Calculated properties

ωB97X-D3(BJ) gives an intermediate in the gas-phase exchange of ligands between Hf(CH₃O)₄ and AlCl₃ to give Hf(CH₃O)₃Cl and Al(CH₃O)Cl₂ (spin multiplicity 1, containing both the breaking and the forming bonds) an Al–O distance (bond formed in the reaction) of 1.80 Å and a Mayer bond order of the new Al–O bond made by the reaction of 0.72.
ωB97X-D3(BJ) predicts that an intermediate of the gas-phase ligand exchange Sc(acac)3 + AlH3 → ScH(acac)2 + AlH2(acac) (singlet, with both the old and the new bonds, off the path; acac: acetylacetonate) has an Al–O distance (bond formed in the reaction) of 1.87 Å and a Mayer bond order of the new Al–O bond made by the reaction of 0.57.
B3LYP-D4/C-PCM gives the second intermediate in the aqueous cleavage of the Al-O bond of AlCl2(H2O)-OAl(OH)2(H2O) (a cluster model of Al2O3) by HF2⁻ (3 further explicit waters, etchant at 1 mol/L, a path on which the metal first binds the new group; at this point: with the bond whole and a new group other than water on the metal) a length of the Al–O bond to the leaving group of 1.952 Å.